formula	system	method	remark	result
W_Si substitutional defect at the (103) symmetric [010]-tilt grain boundary in C11b WSi₂	one antisite atom per 1.00 nm²	RPBE	not checked against measurements	antisite-induced change in the ideal work of separation, per antisite atom, in the Rice-Wang model (negative if cohesion is weakened), antisite atom at the lowest-energy site on either fracture surface -0.61 eV
Co substituting for Si at the coincidence interface of B20 CoSi(001) with TiN(001)	one antisite atom per 0.77 nm², matched at 4:9 surface cells, rotated by 0°, TiN strained by -2.4% and -2.4%	RPBE	the same calculation in r2SCAN missed its lab check; an idealized interface, with no sites tried inside the TiN; the interface was relaxed in a higher electronic state; the host has moments that may be an artifact	Rice–Wang cohesion change ΔW_sep per antisite atom on the CoSi fracture surface (negative means embrittling, positive means strengthening) 0.76 eV
Si substituting for Mo at the coincidence interface of tetragonal MoSi2(110) with Ru(0001)	one antisite atom per 1.24 nm², matched at 7:19 surface cells, rotated by 4.2°, Ru strained by 1.6% and 1.3%	RPBE	the same calculation in r2SCAN missed its lab check; an idealized interface, with no sites tried inside the Ru; a lower structure may exist; a lower, rearranged form isn't counted; the conductor would break within itself first	ΔW_sep per antisite (Rice–Wang, antisite on the Ru fracture surface, negative if embrittling) -1.02 eV
aluminum substituting for ruthenium at the Σ9 (221)[11̄0] symmetric tilt grain boundary in CsCl-type RuAl	one antisite atom per 0.80 nm²	DFT-PBEsol	not checked against measurements	antisite-induced change in the ideal work of separation, per antisite atom, in the Rice-Wang model (negative if cohesion is weakened), antisite atom at the lowest-energy site on either fracture surface -1.42 eV
Ti substituting for Si at the coincidence interface of C54 TiSi2(001) with two sheets of graphene	one antisite atom per 0.59 nm², matched at 1:4 surface cells, rotated by 0.1°, graphene strained by -2.8% and -3.4%, with a the shortest axis and c the longest	RPBE+D4	the same calculation in r2SCAN missed its lab check; an idealized interface, with no sites tried inside the graphene	Rice–Wang cohesion change ΔW_sep per antisite atom on the TiSi₂ fracture surface (negative means embrittling, positive means strengthening) 0.11 eV
Al substituting for Ir at the Σ3 (111)[1-10] symmetric tilt grain boundary in CsCl-type IrAl	one antisite atom per 0.62 nm²	RPBE	not checked against measurements; the fracture surfaces are metastable	antisite-induced change in the ideal work of separation, per antisite atom, in the Rice-Wang model (negative if cohesion is weakened), antisite atom at the lowest-energy site on either fracture surface -1.09 eV
Si_Mo substitutional defect at the (114) symmetric [11̄0]-tilt grain boundary in C11b MoSi₂	one antisite atom per 0.81 nm²	DFT-r2SCAN	not checked against measurements; the host has moments that may be an artifact; the fracture surfaces are metastable	antisite-induced change in the ideal work of separation, per antisite atom, in the Rice-Wang model (negative if cohesion is weakened), antisite atom at the lowest-energy site on either fracture surface -3.55 eV; ΔW_sep/A, antisite atom at its most stable site on either fracture surface -0.70 J/m2; surface segregation energy E_seg^surf relative to the antisite in bulk MoSi₂, antisite at its most stable site on either fracture surface (negative if bound) -6.33 eV
aluminum on Ni sites in the NiAl(110) / Si-terminated 3C-SiC(111) coincidence interface	one antisite atom per 1.16 nm², matched at 10:14 surface cells, rotated by 10.9°, SiC strained by 1.4% and -0.6%	RPBE	the same calculation in r2SCAN missed its lab check; an idealized interface, with no sites tried inside the SiC; a lower, rearranged form isn't counted; a lower, rearranged form on a fracture surface isn't counted	Rice–Wang cohesion change ΔW_sep per antisite atom on the NiAl fracture surface (negative means embrittling, positive means strengthening) -0.43 eV
Al-for-Ni substitution at the CSL interface of NiAl(110) and WC-type TaN(0001) (Ta-terminated)	one antisite atom per 1.51 nm², matched at 13:20 surface cells, rotated by 16.1°, TaN strained by 1.5% and -0.6%	RPBE	the same calculation in r2SCAN missed its lab check; an idealized interface, with no sites tried inside the TaN; the conductor would break within itself first	Rice–Wang cohesion change ΔW_sep per antisite atom on the NiAl fracture surface (negative means embrittling, positive means strengthening) -0.18 eV
Al on a Ni site at the Σ7 (321)[1̄11] symmetric tilt grain boundary of CsCl-structured NiAl	one antisite atom per 0.92 nm²	DFT-PBEsol	not checked against measurements	antisite-induced change in the ideal work of separation, per antisite atom, in the Rice-Wang model (negative if cohesion is weakened), antisite atom at the lowest-energy site on either fracture surface -0.49 eV
W substituting for Si at the coincidence interface of tetragonal WSi₂(110) with Ti-terminated TiN(111)	one antisite atom per 0.71 nm², matched at 4:9 surface cells, rotated by 0.2°, TiN strained by 1.2% and 0.4%	RPBE	the same calculation in r2SCAN missed its lab check; an idealized interface, with no sites tried inside the TiN; the conductor would break within itself first	Rice–Wang cohesion change ΔW_sep per antisite atom on the WSi₂ fracture surface (negative means embrittling, positive means strengthening) -0.88 eV
Si substituting for Co at the coincidence interface of B20 CoSi(001) with Ru(0001)	one antisite atom per 0.96 nm², matched at 5:15 surface cells, rotated by 11.6°, Ru strained by 2.5% and -1.4%	RPBE	the same calculation in r2SCAN missed its lab check; an idealized interface, with no sites tried inside the Ru; the interface was relaxed in a higher electronic state; the host has moments that may be an artifact; the conductor would break within itself first	ΔW_sep per antisite (Rice–Wang, antisite on the Ru fracture surface, negative if embrittling) -0.52 eV
Cu substituting for Al at the metastable Σ5 (310)[001] symmetric tilt grain boundary in θ-CuAl₂	one antisite atom per 0.91 nm²	DFT-r2SCAN	not checked against measurements	change in interfacial cohesion per antisite atom from the Rice-Wang thermodynamic model (negative = embrittling), antisite atom staying in the site where the cleavage finds it 0.45 eV; change in the work of separation per area (antisite atom left where the cleavage finds it) 0.08 J/m²; free-surface segregation energy from a substitutional site in bulk CuAl2 (negative if bound) (antisite atom left where the cleavage finds it) -0.30 eV
Si substituting for Mo at the coincidence interface of tetragonal MoSi₂(110) with Ta-terminated WC-type TaN(0001)	one antisite atom per 0.71 nm², matched at 4:9 surface cells, rotated by 0.1°, TaN strained by 2.8% and 2.5%	RPBE	the same calculation in r2SCAN missed its lab check; an idealized interface, with no sites tried inside the TaN; the conductor would break within itself first	Rice–Wang cohesion change ΔW_sep per antisite atom on the MoSi₂ fracture surface (negative means embrittling, positive means strengthening) -0.43 eV
Mo substituting for Si at the coincidence interface of tetragonal MoSi2(110) with Si-terminated 3C-SiC(111)	one antisite atom per 0.71 nm², matched at 4:9 surface cells, rotated by 0.1°, SiC strained by -2% and -2.3%	DFT-PBEsol	the same calculation in r2SCAN missed its lab check; an idealized interface, with no sites tried inside the SiC; includes a transfer of charge that parted faces wouldn't have	Rice–Wang cohesion change ΔW_sep per antisite atom on the SiC fracture surface (negative means embrittling, positive means strengthening) 2.72 eV
NiSi (MnP-type), (111) twin boundary, Si on Ni site	one antisite atom per 1.14 nm²	DFT-r2SCAN	not checked against measurements; the cut leaves faces that lie above the crystal's plain ones	antisite-induced change in the ideal work of separation, per antisite atom, in the Rice-Wang model (negative if cohesion is weakened), antisite atom at the lowest-energy site on either fracture surface -1.86 eV; ΔW_sep/A, antisite atom at its most stable site on either fracture surface -0.26 J/m2; surface segregation energy E_seg^surf relative to the antisite in bulk NiSi, antisite at its most stable site on either fracture surface (negative if bound) -3.18 eV